Simulation summary

Formula, Space group, System, Method, Remark, Result
RhSi, Pnma, "Li on Rh's site, rich limits set by the pure elements or spontaneous vacancies, ignoring other compounds", RPBE on r2SCAN geometries, not checked against measurements, "Li impurity formation energy in the Rh-rich limit, referenced to bulk Li 1.55 eV; Li impurity formation energy in the Si-rich limit, referenced to bulk Li -0.03 eV"
amorphous-phase WO3, -, "one N2 molecule, most stable location in one simulation box, center-to-nearest-atom distance in undisturbed glass: 3.02 Å, shortest contact: N···W 2.62 Å", PBE0-D3(BJ) on r2SCAN+rVV10 geometries, "not checked against measurements; a learned potential made the glass; its cells are open ones, with large voids", incorporation energy relative to the isolated gas species (negative if bound) -0.37 eV
amorphous Al2O3 with one added Ti atom, -, "total charge +4, EF halfway between the band edges, sample mean over cells with the metal at each cell's lowest-energy site", DD-PBE0 on r2SCAN geometries, not checked against measurements; a learned potential made the glass, E_sol vs. isolated Ti atom -6.06 eV
cubic TiC (titanium carbide), No. 225, "V_Ti–P complex, P coordinated by 4 C, host C off-site, including the vacancy formation energy, P supplied by PH3 with H2 given off, μ_Ti of elemental Ti", r2SCAN meta-GGA, not checked against measurements, solution energy E_sol excluding zero-point energy 5.15 eV; solution energy E_sol including zero-point energy 5.00 eV
amorphous Ge2As3Se5 with one added Al atom, -, "total charge +1, EF halfway between the band edges, sample mean over cells with the metal at each cell's lowest-energy site", HSE06 on r2SCAN geometries, not checked against measurements; a learned potential made the glass; the guest binds to a flaw of the glass in some cells, E_sol vs. isolated Al atom -4.57 eV
amorphous TiSi2O6 with one added Li atom, -, "total charge +1, EF halfway between the band edges, sample mean over cells with the metal at each cell's lowest-energy site", HSE06 on r2SCAN geometries, not checked against measurements; a learned potential made the glass, E_sol vs. isolated Li atom -4.86 eV
Pd2Si, P-62m, "Ir on Si's site, the lowest of the inequivalent sites, rich limits set by the pure elements or spontaneous vacancies, ignoring other compounds", RPBE on r2SCAN geometries, not checked against measurements, "Ir impurity formation energy in the Pd-rich limit, referenced to bulk Ir 0.79 eV; Ir impurity formation energy in the Si-rich limit, referenced to bulk Ir 2.77 eV"
hexagonal TaSi2 (tantalum disilicide), No. 180, "V_Si–B complex, 7 Si and 5 Ta around B, counting Si vacancy formation relative to pure Si, B chemical potential set by its α-rhombohedral phase", PBEsol on rescaled r2SCAN geometries, not checked against measurements, solution energy E_sol excluding zero-point energy 1.55 eV
interstitial Co atom in amorphous SiOC with 9% C and no H, -, "charge state 0, averaged over the lowest-energy site in each cell", r2SCAN+rVV10 on r2SCAN geometries, not checked against measurements; the glass is a bond-switching model, insertion energy relative to bulk Co 2.26 eV; E_sol vs. isolated Co atom -2.63 eV
orthorhombic Ni2Si (dinickel silicide), No. 62, "substitutional sodium impurity at the silicon site, chemical potentials bounded by the elemental phases or spontaneous vacancy formation, competing compounds not considered", optB86b-vdW on r2SCAN geometries, not checked against measurements, "Na impurity formation energy in the Ni-rich limit, referenced to bulk Na 1.28 eV; Na impurity formation energy in the Si-rich limit, referenced to bulk Na 2.89 eV"
cubic TiRu, No. 221, "substitutional cadmium impurity at the ruthenium site, chemical potentials bounded by the elemental phases or spontaneous vacancy formation, competing compounds not considered", r2SCAN meta-GGA, not checked against measurements, "Cd impurity formation energy in the Ru-rich limit, referenced to bulk Cd 2.72 eV; Cd impurity formation energy in the Ti-rich limit, referenced to bulk Cd 1.02 eV"
Ta2N, P-31m, interstitial In, optB86b-vdW on r2SCAN geometries, not checked against measurements, heat of solution of In from bulk indium 8.94 eV